r²SCAN, against HSE06's band edges run on Au3SnP7 [P21/m], interstitial hydrogen finished: formation energy of interstitial H⁺ with the Fermi level at the valence band maximum = 1.29 eV
r²SCAN+rVV10 run on ErInF6 [Fm-3m] finished: formation energy per atom = -3.62 eV/atom
r²SCAN+rVV10 run on YBiTe3 [R-3m] finished: formation energy per atom = -0.94 eV/atom
r²SCAN run on Cu8Ga7TaO16 [P1] finished: volume = 11.6 Å³/atom